At the r²SCAN molecular dynamics level, the recoil ejection of F from the surface of initially bare α-Al2O3(0001), then modified (O replaced by 2 F: 0.7 per nm²) (kick along the outward normal to the F atom, which has 3 F-Al bonds to the surface and lies 2.33 Å below the highest atom, 1.37 nm² cell at 0 K, one trajectory after a recoil of 14.97 eV) shows a magnetic moment within the F's atomic spheres (at 4.42 fs) of 0.00 μB, a magnetic moment within the F's atomic spheres (at 9.07 fs) of 0.00 μB, a magnetic moment within the F's atomic spheres (at 13.37 fs) of 0.00 μB, a magnetic moment within the F's atomic spheres (at 19.34 fs) of 0.00 μB, a magnetic moment within the F's atomic spheres (at 26.07 fs) of 0.00 μB and a magnetic moment within the F's atomic spheres (at 34.82 fs) of 0.00 μB.